{"compound": "Σ83(119) STGB with tilt axis [11̄0] in fcc Al", "method": "DFT-r2SCAN", "remark": "not checked against measurements", "work of separation W_sep to relaxed, clean crystal surfaces [J m⁻²]": 1.63, "work of separation of the perfect crystal along the grain boundary planes [J m⁻²]": 2.23}
{"compound": "the Σ51 (551)[1-10] symmetric tilt grain boundary in rock-salt MgO", "method": "DFT-r2SCAN", "remark": "not checked against measurements; a lower structure may exist", "work of separation W_sep to relaxed, clean crystal surfaces [J m⁻²]": 4.15}
{"compound": "the Σ3 (110)/(114)[1-10] asymmetric tilt grain boundary in bcc Nb", "method": "DFT-r2SCAN", "remark": "not checked against measurements", "work of separation W_sep to relaxed, clean crystal surfaces [J m⁻²]": 3.71, "work of separation of the perfect crystal along the grain boundary planes [J m⁻²]": 4.76}
{"compound": "(112) twin boundary in monoclinic HfO₂", "method": "DFT-r2SCAN", "remark": "not checked against measurements; a lower structure may exist", "work of separation W_sep to relaxed, clean crystal surfaces [J m⁻²]": 2.21}
{"compound": "(411) twin boundary in rutile SnO2", "method": "DFT-r2SCAN", "remark": "not checked against measurements; a lower structure may exist", "work of separation W_sep to relaxed, clean crystal surfaces [J m⁻²]": 1.62}
{"compound": "the Σ83 (992)[1-10] symmetric tilt grain boundary in bcc W", "method": "DFT-r2SCAN", "remark": "not checked against measurements", "work of separation W_sep to relaxed, clean crystal surfaces [J m⁻²]": 5.03, "work of separation of the perfect crystal along the grain boundary planes [J m⁻²]": 7.48}
{"compound": "Σ3 (110) twist grain boundary in rock-salt TiN", "method": "DFT-r2SCAN", "remark": "not checked against measurements", "work of separation W_sep to relaxed, clean crystal surfaces [J m⁻²]": 3.36, "work of separation of the perfect crystal along the grain boundary planes [J m⁻²]": 5.93}
{"compound": "Σ73 (661)[1-10] symmetric tilt grain boundary in fcc Cu", "method": "DFT-r2SCAN", "remark": "not checked against measurements", "work of separation W_sep to relaxed, clean crystal surfaces [J m⁻²]": 2.96, "work of separation of the perfect crystal along the grain boundary planes [J m⁻²]": 3.65}
{"compound": "(202̄5) symmetric tilt boundary about the [12̄10] axis in hexagonal close-packed Os", "method": "DFT-r2SCAN", "remark": "not checked against measurements; a lower structure may exist; may depend on the cell's size", "work of separation W_sep to relaxed, clean crystal surfaces [J m⁻²]": 5.89}
{"compound": "Σ21 (111) twist grain boundary in fcc Ag", "method": "DFT-r2SCAN", "remark": "not checked against measurements", "work of separation W_sep to relaxed, clean crystal surfaces [J m⁻²]": 1.63, "work of separation of the perfect crystal along the grain boundary planes [J m⁻²]": 1.84}
{"compound": "diamond-structure Si asymmetric tilt GB (Σ = 3, GB planes (331̄) and (1 1 13), tilt axis [11̄0])", "method": "DFT-r2SCAN", "remark": "not checked against measurements", "work of separation W_sep to relaxed, clean crystal surfaces [J m⁻²]": 2.80, "work of separation of the perfect crystal along the grain boundary planes [J m⁻²]": 3.61}
{"compound": "Σ87 (11 -7 2)[11-2] symmetric tilt grain boundary in bcc Ta", "method": "DFT-r2SCAN", "remark": "not checked against measurements; may depend on the cell's size", "work of separation W_sep to relaxed, clean crystal surfaces [J m⁻²]": 4.08}
{"compound": "Σ85 (920)[001] symmetric tilt grain boundary in fcc Rh", "method": "DFT-r2SCAN", "remark": "not checked against measurements", "work of separation W_sep to relaxed, clean crystal surfaces [J m⁻²]": 3.92, "work of separation of the perfect crystal along the grain boundary planes [J m⁻²]": 5.57}
{"compound": "(112)/[11̄0] symmetric tilt GB of rutile TiO₂", "method": "DFT-r2SCAN", "remark": "not checked against measurements; may depend on the cell's size", "work of separation W_sep to relaxed, clean crystal surfaces [J m⁻²]": 2.10}
{"compound": "(4̄01) twin domain boundary in β-Ga₂O₃", "method": "DFT-r2SCAN", "remark": "not checked against measurements", "work of separation W_sep to relaxed, clean crystal surfaces [J m⁻²]": 1.97, "work of separation of the perfect crystal along the grain boundary planes [J m⁻²]": 2.95}
{"compound": "the Σ67 (972)[-111] symmetric tilt grain boundary in fcc Ir", "method": "DFT-r2SCAN", "remark": "not checked against measurements", "work of separation W_sep to relaxed, clean crystal surfaces [J m⁻²]": 4.37, "work of separation of the perfect crystal along the grain boundary planes [J m⁻²]": 6.30}
{"compound": "(112̄7) twin boundary of WC-structured TaN", "method": "DFT-r2SCAN", "remark": "not checked against measurements", "work of separation W_sep to relaxed, clean crystal surfaces [J m⁻²]": 4.98, "work of separation of the perfect crystal along the grain boundary planes [J m⁻²]": 7.80}